DD-PBE0 on HSE06 geometries run on monoclinic HfO2 [P21/c], Zr on Hf's site next to interstitial H, charge 0, spin 1/2, about C1 symmetry, nucleus: Hf with 7 O at 2.06 to 2.25 Å, 3.23 Å from the atom with the most spin (remark: hardly checked against measurements for such a metal; this charge is never the stable one; the isotropic part lacks core polarization) finished: Hf-177 isotropic HFCC = -11.2 MHz, dipolar ¹⁷⁷Hf hyperfine coupling constant T (A∥ = a_iso + 2T) = 3.23 MHz